DFT results

formula, space group, case, method, remark, result
beta-NaFeO2-type magnesium tin nitride, -, -, PET-OMAD-S (machine-learned potential), -, ΔEf -0.46 eV atom⁻¹
Cs₂I₄Te(101) surface, "I4/mmm, no. 139", film thickness 6.4 Å, WC, doubtful: it includes the strain energy of another functional's geometry, surface energy σ 0.07 J m⁻²